Calculated properties

alpha-Al2O3 (R-3c), Pb on Al's site, charge 0, spin 1/2, about C3 symmetry, nucleus: Al with 6 O at 1.83 to 2.01 Å, 3.37 Å from the atom with the most spin, mean of 3 alike | r2SCAN on HSE06 geometries | ²⁷Al nuclear quadrupole coupling constant (NQCC) -5.96 MHz | Voronoi spin population of the atom -0.001 electrons
wurtzite aluminum nitride, Hg-on-Al substitution (HgAl), charge 0, spin 1/2, about C3v symmetry, nucleus: Al with 4 N at 1.89 to 1.90 Å, 2.78 Å from the atom with the most spin | PBEsol on HSE06 geometries | ²⁷Al nuclear quadrupole coupling constant (NQCC) 1.62 MHz | Voronoi spin population of the atom 0.000 electrons